Calculated properties

* anatase titanium(IV) oxide (space group I4₁/amd), N dopant on an O site, charge +2, spin 1/2, about Cs symmetry, nucleus: Ti with 5 O at 1.84 to 2.09 Å and 1 N at 1.97 Å, 1.97 Å from the atom with the most spin: r²SCAN on HSE06 geometries (remark: this charge is never the stable one; in a test radical the isotropic part was over 25% off the all-electron value) isotropic HFCC of titanium-47 6.00 MHz, dipolar hyperfine constant T for ⁴⁷Ti (A∥ = a_iso + 2T) 0.20 MHz